Simulation summary

Formula	Symmetry	System	Method	Remark	Result	observed
C1 Hf4 O1	#65	-	DFT-r2SCAN	-	density of states N(E) averaged over approximately EF ± 0.4 eV 0.409 states/eV per atom; energy relative to the ordered I41md structure 4.910 meV per atom	-
Se4 Y1 Zr2	#10	-	GFN1-xTB (tight binding)	doubtful: it relaxed to a cell whose proportions differ from the given one's by over 8%; without LO-TO splitting	highest phonon wavenumber at q = 0 (without LO–TO splitting) 187 1/cm	-
Hg1 S4 Sn1 Tl2	#5	with the lattice vectors of Cs2HgSnS4	rSCAN	doubtful	conduction-band effective mass 0.59 m_e	-
As1 In2 Sb1	#187	at 4 GPa	DFT-r2SCAN	-	density of states N(E) averaged over approximately EF ± 0.4 eV 0.387 states/eV per atom	-
In1 Mg4 Pd3	#123	+2.4% uniaxial deformation along [001]	PET-MAD-S 1.6 (machine-learned potential)	-	cell volume per atom 17.1 Å^3/atom	-
cubic perovskite TlMnCl3	Pm-3m	-	HSE06+BSE	-	binding energy of the lowest Q = 0 exciton 0.720 eV; first bright exciton energy EX 4.305 eV; RI at 589 nm (incl. excitons) 2.017	refractive index = 1.9527 (G0, cubic perovskite, at 546.1 nm, 337 K)
Ga1 Pd1 Zr1	#194	-	DFT-r2SCAN	-	mass per unit volume 8.707 g/cm3; average nearest-neighbor distance ⟨dNN⟩ 2.701 angstrom; a-axis lattice constant 4.511 angstrom; cell length c 5.786 angstrom; ⟨d⟩ from the Pd site to its 3 NNs 2.605 angstrom	-
Ag3 Co2 Sc3	#189	-	DFT-HSE06	-	cell volume per atom 17.2 Å^3/atom	-
Ba1 Hf2 O6 Pb1	#25	strained +2.25% in shear between [001] and [010]	DFT-r2SCAN	-	conduction-band effective mass 0.93 m_e	-
Al1 B6 P1 Sb6	#44	-	DFT-r2SCAN	-	mass per unit volume 5.486 g/cm3; average nearest-neighbor distance ⟨dNN⟩ 2.217 angstrom; a-axis lattice constant 3.733 angstrom; b 26.00 angstrom; cell length c 5.322 angstrom; ⟨d⟩ from the B site to its 4 NNs 2.264 angstrom	-
C10H18Br2N4S2Sn	#2	at 0.5 GPa	DD-PBE0	-	computed minimum direct band gap 5.668 eV	-
carbon diselenide	#164	-	r2SCAN+rVV10	-	cell volume per atom 16.8 Å^3/atom	-